Calculated properties

Crystal & Space group & Method & Remark & Mixing energy relative to Nb3S2O2 and Ta3S2O2 in the Pm structure [meV/atom] \\
\hline
ordered Ta2.5Nb0.5S2O2 & #6 & PBEsol & doubtful: the cell and its end members may not have kept one structure & -3.230 \\
TaNb5S4O4 & Pm & PBEsol & doubtful: the cell and its end members may not have kept one structure & -2.631 \\